Computed values

Q: What does r2SCAN+U give for Os₂FeSrBa₄O₁₂ (No. 12)?
A: The volume is 15 Å³/atom.

Q: What does r2SCAN give for a Nb₆Si₅(211) slab (No. 72)?
A: The surface energy is 2.3 J/m2.

Q: What does r2SCAN+rVV10 give for an ordered Cs₂Te₁.₅S₁.₅(100) slab (No. 1)?
A: The surface energy is 0.3 J/m2.

Task: estimate the r2SCAN+rVV10 result for TiOBrF (Cmcm).
Answer: bulk modulus 46 GPa

Task: estimate the rev-vdW-DF2 result for NaLiMo2O2Br2F8 (P-1).
Answer: formation energy -2.3 eV/atom

Q: What does r2SCAN+rVV10 give for Ta₁₀Sb₅As₂Te (No. 6)?
A: The volume is 20 Å³/atom.

Task: estimate the r2SCAN result for CdCs₂GeI₆ (No. 225).
Answer: formation energy -1.0 eV/atom

Q: What does HSE06 give for N₂H₈PbBiTe₂F₃ (No. 160)?
A: The calculated least direct gap is 2.06 eV.

Task: estimate the r2SCAN with the gap of HSE06, with independent particles result for dreyerite (bismuth vanadate) (gap: HSE06, wavelength: 193, period: 100, width: 30, height: 150).
Answer: film's refractive index n at 193 nm 2.82 and film's extinction coefficient k at 193 nm 1.17

Task: estimate the r2SCAN result for BeKHCl₂ (No. 62).
Answer: volume 23 Å³/atom

Task: estimate the r2SCAN+rVV10 result for Na₂N₂O₃ (No. 2).
Answer: volume 12 Å³/atom

Q: What does HSE06 give for BeTcCr₃ (No. 160)?
A: The calculated least direct gap is 0.38 eV.

Q: What does r2SCAN+U give for LiCrC₂O₆ (No. 148)?
A: The shear modulus is 55 GPa and the Young's modulus is 135 GPa.

Task: estimate the Boltzmann equation in PET-MAD, on a structure that the potential relaxed and DFT didn't result for Al₄Os₈Ge₃Si₆ (No. 15) (temperature: 300).
Answer: share of the lattice thermal conductivity that is tunnelling between modes at 300 K by the Boltzmann equation in a learned potential 20.50 %, share of the heat-carrying phonons' scattering that is by four-phonon collisions at 300 K by the Boltzmann equation in a learned potential 8.4 %, free path beyond which half of the heat is carried at 300 K by the Boltzmann equation in a learned potential 13.5 nm, lattice thermal conductivity along a at 300 K by the Boltzmann equation in a learned potential 2.15 W/(m K), lattice thermal conductivity along b at 300 K by the Boltzmann equation in a learned potential 2.48 W/(m K) and lattice thermal conductivity along c at 300 K by the Boltzmann equation in a learned potential 1.99 W/(m K)

Q: What does HSE06+D3 give for TlBiTe₂ (thallium bismuth telluride) (No. 160)?
A: The calculated band gap is 0.6 eV.

Task: estimate the r2SCAN+U result for FeMoO3 (C2/m).
Answer: density 5.43 g/cm³ and energy above competing phases 24 meV/atom

Task: estimate the r2SCAN result for V₃TiO (No. 99).
Answer: formation energy -1.1 eV/atom

Task: estimate the r2SCAN result for a NbKO₂F(112) slab (No. 123).
Answer: work function 3.7 eV

Q: What does r2SCAN give for In₂AgLiTe₄ (No. 7)?
A: The formation energy is -0.6 eV/atom.

Task: estimate the r2SCAN+rVV10 result for Lu₃Se₂S₂ (No. 65).
Answer: density 7.68 g/cm³, energy above competing phases 7 meV/atom, cohesive energy 5.78 eV/atom and states at Fermi level 0.21 per eV per atom

Q: What does PBEsol give for BiAuCu₂PdMg (No. 8)?
A: The formation energy is -0.2 eV/atom.

Q: What does r2SCAN give for a Re₂CrCaNa₂B₆P₁₂(110) slab (No. 8) (spin-unpolarized) (remark: may be polar)?
A: The surface energy is 1.7 J/m2.

Task: estimate the r2SCAN+rVV10 result for InNb₅ZrSb (No. 25).
Answer: bulk modulus 159 GPa

Q: What does r2SCAN give for HgAu₇Pd₄La (No. 44)?
A: The bulk modulus is 128 GPa.

Task: estimate the HSE06 result for ZrPbTl₂Se₄ (No. 121).
Answer: calculated band gap 2.1 eV

Task: estimate the HSE06 result for BaZn2Ga2N4 (P42/m).
Answer: calculated least direct gap 2.12 eV

Task: estimate the HSE06 result for PdK₂TeSe (No. 44).
Answer: calculated least direct gap 2.12 eV

Q: What does r2SCAN give for Co₃Sn₃Ge₃IrTe₆ (No. 148)?
A: The calculated band gap is 0.6 eV.

Task: estimate the PBEsol result for Zr₂Sc (No. 191).
Answer: density 5.69 g/cm³, energy above competing phases -3 meV/atom and states at Fermi level 1.08 per eV per atom

Task: estimate the r2SCAN result for BaCsP (No. 216).
Answer: formation energy -0.7 eV/atom

Q: What does r2SCAN give for GaSbO4 (P21/c)?
A: The magnetic moment is 0.0 μB/atom.

Task: estimate the HSE06 result for Y₅Si₃O₁₂N (No. 11).
Answer: calculated least direct gap 5.76 eV